amorphous InGaO_x (In/Ga = 1/5), O atom (neighbours Ga at 1.84 Å (which has 4 O), Ga at 1.85 Å (4 O), Ga at 1.96 Å (5 O); H at 2.12 Å; 2.12 Å from the defect) at interstitial H (charge 0; as unbonded H; nearest metals Ga at 2.2 Å, Ga at 2.9 Å, Ga at 3.0 Å, Ga at 3.1 Å and Ga at 3.1 Å) by HSE06 on r²SCAN geometries (remark: a learned potential made the glass; this form is never the stable one in HSE06) => isotropic ¹⁷O hyperfine coupling -48.2 MHz, principal ¹⁷O hyperfine value (smallest in size) -34.7 MHz, principal ¹⁷O hyperfine value (middle in size) -34.7 MHz, principal ¹⁷O hyperfine value (largest in size) -75.2 MHz
low-density a-InGaZnO₄ (ρ = 5.53 g/cm³), O atom (neighbours Zn at 1.90 Å (which has 4 O), In at 2.09 Å (5 O), In at 2.10 Å (6 O); 2.92 Å from the defect) at an O vacancy (charge +1; the missing O was bonded to 2 In and 1 Zn; nearest metals In at 2.1 Å, In at 2.1 Å, Zn at 2.7 Å, Zn at 3.6 Å and Zn at 3.7 Å) by HSE06 on r²SCAN geometries (remark: not checked against measurements; a learned potential made the glass; it may ionize in a larger cell; this form is never the stable one in HSE06) => isotropic ¹⁷O hyperfine coupling -65.0 MHz, principal ¹⁷O hyperfine value (smallest in size) -58.0 MHz, principal ¹⁷O hyperfine value (middle in size) -58.3 MHz, principal ¹⁷O hyperfine value (largest in size) -78.6 MHz
a-InGaZnO (In:Ga:Zn = 2:3:1), O atom (neighbours Ga at 1.83 Å (which has 4 O), Zn at 1.93 Å (5 O), In at 2.09 Å (4 O); 3.13 Å from the defect) at an O vacancy (charge +1; the missing O was bonded to 3 In; nearest metals In at 2.0 Å, In at 2.1 Å, In at 2.5 Å, Zn at 3.4 Å and Ga at 3.5 Å) by r2SCAN (remark: not checked against measurements; a learned potential made the glass; this form is never the stable one in HSE06) => isotropic ¹⁷O hyperfine coupling -38.9 MHz, principal ¹⁷O hyperfine value (smallest in size) -29.0 MHz, principal ¹⁷O hyperfine value (middle in size) -29.0 MHz, principal ¹⁷O hyperfine value (largest in size) -58.7 MHz
amorphous In-Ga-Zn oxide (In:Ga:Zn = 3:1:2), O atom (neighbours Ga at 1.84 Å (which has 5 O), Zn at 1.93 Å (4 O), In at 2.12 Å (6 O); 2.38 Å from the defect) at interstitial H (charge 0; as H on metal; nearest metals Zn at 1.7 Å, Zn at 1.9 Å, In at 2.7 Å, Ga at 3.1 Å and In at 3.3 Å) by LAK on r²SCAN geometries (remark: a learned potential made the glass; the structure isn't a minimum in HSE06; this form is never the stable one in HSE06) => isotropic ¹⁷O hyperfine coupling -26.8 MHz, principal ¹⁷O hyperfine value (smallest in size) -8.4 MHz, principal ¹⁷O hyperfine value (middle in size) -8.7 MHz, principal ¹⁷O hyperfine value (largest in size) -63.3 MHz
amorphous In-Ga-Zn oxide (In:Ga:Zn = 1:4:1), O atom (neighbours Ga at 1.86 Å (which has 3 O), Ga at 1.90 Å (5 O), Ga at 1.90 Å (4 O); 2.12 Å from the defect) at an O vacancy (charge +1; the missing O was bonded to 3 Ga; nearest metals Ga at 1.6 Å, Ga at 1.8 Å, Ga at 2.4 Å, Ga at 3.6 Å and Ga at 3.7 Å) by r2SCAN (remark: not checked against measurements; a learned potential made the glass; this form is never the stable one in HSE06) => isotropic ¹⁷O hyperfine coupling -70.2 MHz, principal ¹⁷O hyperfine value (smallest in size) -58.7 MHz, principal ¹⁷O hyperfine value (middle in size) -59.3 MHz, principal ¹⁷O hyperfine value (largest in size) -92.4 MHz
amorphous InZnO_x (In/Zn = 1/3), O atom (neighbours Zn at 1.98 Å (which has 4 O), Zn at 2.07 Å (5 O), Zn at 2.08 Å (4 O), In at 2.22 Å (5 O); H at 2.21 Å; 2.21 Å from the defect) at interstitial H (charge 0; as H on metal; nearest metals Zn at 1.7 Å, Zn at 2.0 Å, Zn at 2.2 Å, Zn at 2.7 Å and Zn at 2.8 Å) by LAK on r²SCAN geometries (remark: a learned potential made the glass; the structure isn't a minimum in HSE06; this form is never the stable one in HSE06) => isotropic ¹⁷O hyperfine coupling -68.0 MHz, principal ¹⁷O hyperfine value (smallest in size) -40.0 MHz, principal ¹⁷O hyperfine value (middle in size) -41.0 MHz, principal ¹⁷O hyperfine value (largest in size) -124 MHz
amorphous GaZnO_x (Ga/Zn = 2/1), O atom (neighbours Ga at 1.91 Å (which has 3 O), Ga at 1.92 Å (4 O), Ga at 1.92 Å (4 O), Zn at 2.36 Å (4 O); 3.17 Å from the defect) at an O vacancy (charge +1; the missing O was bonded to 2 Ga and 1 Zn; nearest metals Zn at 1.6 Å, Ga at 1.7 Å, Ga at 2.7 Å, Ga at 3.2 Å and Ga at 3.5 Å) by r2SCAN (remark: not checked against measurements; a learned potential made the glass; this form is never the stable one in HSE06) => isotropic ¹⁷O hyperfine coupling -31.9 MHz, principal ¹⁷O hyperfine value (smallest in size) -20.0 MHz, principal ¹⁷O hyperfine value (middle in size) -20.1 MHz, principal ¹⁷O hyperfine value (largest in size) -55.6 MHz
a-InGaZnO (In:Ga:Zn = 1:1:2), O atom (neighbours Zn at 1.95 Å (which has 4 O), In at 2.18 Å (4 O), In at 2.19 Å (6 O), In at 2.23 Å (5 O); 2.85 Å from the defect) at an O vacancy (charge +1; the missing O was bonded to 2 In and 2 Zn; nearest metals Zn at 1.9 Å, In at 2.0 Å, In at 2.5 Å, Zn at 3.0 Å and Ga at 3.4 Å) by r2SCAN (remark: not checked against measurements; a learned potential made the glass; this form is never the stable one in HSE06) => isotropic ¹⁷O hyperfine coupling -57.6 MHz, principal ¹⁷O hyperfine value (smallest in size) -48.1 MHz, principal ¹⁷O hyperfine value (middle in size) -48.2 MHz, principal ¹⁷O hyperfine value (largest in size) -76.5 MHz